Calculated properties

KZn4As3 [R-3m] was studied in r2SCAN, where its average Bader volume per K atom equals 21.3 Å^3, its average Bader volume per Zn atom equals 15.9 Å^3 and its average Bader volume per As atom equals 29.9 Å^3.
CsTaNiS3 [P21/m] was studied in r2SCAN, where its average Bader volume per Cs atom equals 34.8 Å^3, its average Bader volume per Ni atom equals 11.7 Å^3, its average Bader volume per Ta atom equals 12.4 Å^3 and its average Bader volume per S atom equals 25.4 Å^3.
Co₂Si₅V₄ [#72] was studied in r2SCAN, where its average Bader volume per V atom equals 10.1 Å^3, its average Bader volume per Co atom equals 11.4 Å^3 and its average Bader volume per Si atom equals 14.0 Å^3.
CoO₆RaTe [#5] was studied in r2SCAN+U, where its average Bader volume per Ra atom equals 29.8 Å^3, its average Bader volume per Co atom equals 6.8 Å^3, its average Bader volume per Te atom equals 8.8 Å^3 and its average Bader volume per O atom equals 14.7 Å^3.
Within r2SCAN+rVV10, Al₂MgTe₄ [#121] is found to have an average Bader volume per Mg atom of 7.5 Å^3, an average Bader volume per Al atom of 8.7 Å^3 and an average Bader volume per Te atom of 49.7 Å^3.
C₅La₄Ni₂ [#25] was studied in r2SCAN, where its average Bader volume per La atom equals 21.5 Å^3, its average Bader volume per Ni atom equals 15.3 Å^3 and its average Bader volume per C atom equals 14.0 Å^3.
Within r2SCAN, Ni₄ScTi [#216] is found to have an average Bader volume per Sc atom of 10.2 Å^3, an average Bader volume per Ti atom of 11.0 Å^3 and an average Bader volume per Ni atom of 13.9 Å^3.
Within r2SCAN, G-phase Al₁₂Mn is found to have an average Bader volume per Mn atom of 20.6 Å^3 and an average Bader volume per Al atom of 15.6 Å^3.